Calculated properties

When PbBrF in P4/nmm is calculated with DFT-r2SCAN, the electron effective mass is 0.42 m_e.

When NiC2O4 in P21/c is calculated with r2SCAN+U, the electron effective mass is 3.20 m_e.

When Fe3(BO3)2 in Pnnm is calculated with r2SCAN+U, the electron effective mass is 1.30 m_e.

When SrY2O4 in Fd-3m is calculated with DFT-r2SCAN, the electron effective mass is 0.48 m_e.

We ran r2SCAN+U on MnTiTeO6 in P-31c and found that its electron effective mass is 1.20 m_e.

We ran r2SCAN+rVV10 on AlRhCl6 in C2 and found that its electron effective mass is 4.40 m_e.

When Sr7Ir4O19 (strontium iridium oxide) in P-1 is calculated with DFT-r2SCAN, the electron effective mass is 26.00 m_e.

When C2H5NaO6P2Zn in P21/c is calculated with r2SCAN+rVV10, the electron effective mass is 0.71 m_e.

We ran r2SCAN+rVV10 on K2PrBiS4 (potassium praseodymium bismuth sulfide) in P2/m and found that its electron effective mass is 0.47 m_e.

We ran DFT-r2SCAN on Li2PbGeSe4 in Cm and found that its electron effective mass is 0.39 m_e.

We ran DFT-r2SCAN on Cu2PdCl4 in I4/m and found that its electron effective mass is 4.20 m_e.

We ran DFT-r2SCAN on ceria (CeO2) in Fm-3m and found that its electron effective mass is 6.40 m_e.

When Mn5SnO8 (manganese tin oxide) in C2 is calculated with r2SCAN+U, the electron effective mass is 0.41 m_e.

We ran DFT-r2SCAN on CsKBi2O4 (cesium potassium bismuth oxide) in C2 and found that its electron effective mass is 0.88 m_e.

When WMo3Se4S4 in P3m1 is calculated with r2SCAN+rVV10, the electron effective mass is 0.64 m_e.

When CaPtO3 (calcium platinum oxide) in Pnma is calculated with DFT-r2SCAN, the electron effective mass is 2.50 m_e.